{"compound": "bare monoclinic HfO2(-111)", "system": "C atom (in C2H5S; bonded to 2 H, C and S) of reacted EtSH (split into C2H5S (on Hf) and H (on O)), coverage 0.76 per nm²", "method": "HSE06 ΔSCF on r²SCAN+rVV10 geometries", "remark": "its lab check passed, but had no case like this; other products may be lower", "binding energy Eb of the carbon 1s level with respect to the vacuum level of the surface without adsorbates (calibrated to one measured line) [eV]": 290.11}
{"compound": "AlN", "system": "interstitial H atom neighboring Sc substituting for Al (Hᵢ–Sc_Al), charge +1, Cs symmetry, atom: the defect's H, with 1 N as neighbours", "method": "DFT (r2SCAN)", "Einstein frequency along the stiffest axis (all other atoms fixed) [1/cm]": 3167, "middle principal Einstein frequency of the atom with the rest of the lattice held fixed [1/cm]": 955, "Einstein wavenumber along the softest principal axis (all other atoms fixed) [1/cm]": 927}